DFT results

We ran HSE06 ΔSCF on r2SCAN+rVV10 geometries on a surface Si atom (bonded to H and 3 Si, and to Co of the adsorbate; 0.1 Å below the adsorbate-free surface's top heavy atom) beside the adsorbed product of the step Si-H* + CoCp(CO)2 → Si-Co(CO)2* + CpH on Si(100)-(2×1) with two H atoms per dimer, one at each end (at a coverage of 0.85/nm²) (remark: its lab check passed, but had no case like this; the product may have lower forms) and found that its EB(Si 2p3/2) (adsorbate-free surface E_vac = 0, calibrated to one experimental line) is 104.48 eV and its ΔEB(Si 2p3/2) relative to the substrate line is 0.57 eV.

We ran rev-vdW-DF2 on SiCl on Si-terminated NiSi₂(111) with 15.6 preadsorbed Si atoms per nm² (periodic surface cell of 1.15 square nanometres) (remark: this method missed its lab check on clean surfaces; the surface itself rearranges) and found that its formation energy relative to SiH₄(g), HCl(g) and H₂(g) is -0.57 eV and its ΔE_ads relative to the clean surface (positive = weaker adsorption) is 0.29 eV.

When hydrolytic cleavage of the aluminum–phosphorus bond of the AlP model compound Al(OH)₂(H₂O)-PH₂ by H₃O⁺ in aqueous acid (3 extra explicit H2O, [etchant] = 1 M, hydrolysis pathway) is calculated with ωB97M-V/C-PCM//B3LYP-D4 (remark: this method missed its lab check; in ωB97M-V/SMD it lies below a neighboring minimum, so is no barrier from that side; includes the metal's uptake of water; the metal may hold too few waters), the free energy of the second transition state (Al–P bond breaking) relative to the isolated reactants at 25 °C is -75.6 kJ/mol.

When Fe_3 cluster on the clean GaN(101̄0) surface (not reacted with the substrate) is calculated with r2SCAN+rVV10 (remark: this method missed its lab check), the energy of the non-flat (heaped or upright) geometry referenced to the flat-lying geometry is 1.04 eV.

When Ruddlesden-Popper Sr5Ti4O13 with 2 Ba for Sr in 2 formula units (lowest arrangement found, stress-free, space group Aea2, the ideal Ruddlesden-Popper cell's axes a ≤ b) is calculated with LDA (remark: not checked against measurements), the lattice constant a is 3.873 Å, the length of lattice vector b is 3.873 Å, the c lattice parameter is 35.628 Å, the formula unit volume Vfu is 267.21 Å³ and the average M–X–M angle between connected octahedra is 177.6 deg.

When Al on the Mg site paired with B on the Mg site in rock salt magnesia (charge +1, spin 1/2, about Cs symmetry, nucleus: B with 3 O at 1.53 Å and 3 Mg at 2.53 Å, part of the defect and with the most spin) is calculated with PBEsol on HSE06 geometries, the isotropic ¹¹B hyperfine coupling constant is 555 MHz, the A_dip(¹¹B) (A∥ = A_iso + 2A_dip) is 30.3 MHz, the nuclear quadrupole coupling constant of ¹¹B is -0.73 MHz and the site spin magnetisation (Voronoi-cell integration) is 0.543 electrons.

When gaseous Rh(OH)3F3 is calculated with PW6B95-D3(BJ)//ωB97X-D3(BJ) (remark: the doublet is spin-contaminated, so the true gap may be twice this), the ΔE(doublet − quartet) is 8.7 kJ/mol.

We ran ωB97M-V/SMD//B3LYP-D4 on the transition state in the aqueous cleavage of the Ga-O bond of Ga(OH)2(H2O)-OZn(OH)(H2O)2 (a cluster model of an oxide of In, Ga, Zn or Sn, such as IGZO or ITO) by acid hydrolysis with H3O⁺ (3 further explicit waters, etchant at 1 mol/L, hydrolysis; at this point: Ga-O forms, Ga-O breaks and H transfer) and found that its Ga-O WBO (bond to leaving group) is 0.19, its IAO atomic charge at the Ga centre is 1.35 e, its intrinsic atomic orbital (IAO) charge of the departing oxygen is -0.98 e and its WBI(Ga–O, forming) is 0.40.

We ran LAK on r2SCAN geometries on an O atom (bonded to 4 In; 3.60 Å from the defect) at an O vacancy with one H 2.7 Å away (charge -1; as H on metal; the missing O was bonded to 4 In; the metals nearest to the vacant site are In at 1.9 Å, In at 2.3 Å, In at 2.6 Å, In at 2.7 Å and In at 2.8 Å) in amorphous mixed oxide of indium, gallium and zinc in the atomic proportions 3:1:1 (remark: such values missed their lab check; a learned potential made the glass; it may ionize in a larger cell; metals trap two of the electrons, and in HSE06 such forms are almost never as stable as charge +1) and found that its ¹⁷O quadrupole coupling C_Q (eQV_zz/h) is -1.39 MHz.

We ran r2SCAN-D4/SMD//B3LYP-D4 with no outer waters on the aqueous equilibrium [Al(H2O)6]³⁺ + C8H4O4²⁻ ⇌ [Al(C8H4O4)(H2O)4]⁺ + 2 H2O (ligand, in any protonation state: phthalate) (remark: the same calculation in ωB97M-V/SMD missed its lab check; the method's mean absolute error on like measurements is 10.1 log units) and found that its log K for binding at 25 °C is 20.7.

We ran r2SCAN on r2SCAN+rVV10 geometries on a surface Si atom (bonded to Si and 4 Ti, and to B of the adsorbate; 0.2 Å below the adsorbate-free surface's top heavy atom) beside intact adsorbed BMe3 on clean C54-TiSi₂(001) (at a coverage of 0.64/nm²) (remark: the thin slab distorts; the surface is metastable, as it has a lower form; a bond of the surface opens) and found that its ground-state Bader charge of Si is -0.52 e and its Q_Bader of Si (final state, incl. core-hole charge) is -1.20 e.

We ran RPBE//rev-vdW-DF2 on the TaCl₄–Cl bond-breaking step TaCl₅* → TaCl₄* + Cl* on Si-terminated TaSi₂(101̄2) with 3.9 N(CH₃)₂ nm⁻² preadsorbed (periodic surface cell of 1.53 square nanometres) (remark: the layer rearranges into a higher form than its reference, and a lower one may exist; the barrier may be far too high, as the top wasn't joined to the reactant; no saddle, as the path falls straight to the products) and found that its E_max(proposed path) − E(gas-phase reactant) is 3.78 eV.

When Be on the Ga site paired with Ca on the Ga site in β-gallium(III) oxide (charge state 0, on 6-fold and 4-fold coordinated Ga sites, C1 symmetry) is calculated with r2SCAN, the average distance between the defect Be atom and 2 neighboring O atoms is 1.570 Å, the O–O bond length at the defect is 1.509 Å and the total spin moment m_spin is 0 Bohr magnetons.

We ran rev-vdW-DF2 on the reaction SiH3CH3* → CH3* + SiH3* on Si-terminated tetragonal WSi2(112) precovered with 4.8 CH3 per nm² (1.24 nm² cell) (remark: the surface itself rearranges; the layer rearranges into a higher form than its reference, and a lower one may exist; DFT didn't follow the whole path; further bonds break past the saddle) and found that its C-Si separation at the saddle point for the dissociating bond is 2.25 Å, its transition-state imaginary-mode wavenumber with immobile slab atoms, sign dropped is 231 cm⁻¹, its Bader charge on the adsorbate in the transition state (net) is -0.60 e and its zero-point vibrational energy correction to the forward reaction barrier is -0.08 eV.

We ran HSE06 on a regular O atom (as a self-trapping site) near the interface of amorphous Al2O3 on amorphous InGa3Zn2O8 (3.8 Å into the amorphous Al2O3 from interface 2, at a site bonded to 2 Al, Fermi level at the VBM of amorphous InGa3Zn2O8) (remark: one site in one model; not checked against measurements) and found that its formation energy of the +1 charge state from the as-built neutral site is -0.95 eV and its formation energy of the 0 charge state from the as-built neutral site is 0.00 eV.

We ran HSE06-D3(BJ)//r2SCAN+rVV10 on the reaction SiH3* + H* → SiH4(g) (recombinative desorption) at an adatom and the nearest rest atom (N-SiH3 and In-H) on otherwise H-passivated InN(0001) slab with the 2×2 N-adatom structure (1.30 nm² simulation cell) (remark: not checked against measurements; a structure isn't fully relaxed; the reference surface relaxed to a lower form) and found that its reaction energy with products at infinite separation is 3.48 eV and its energy required to desorb the gaseous product is 0.52 eV.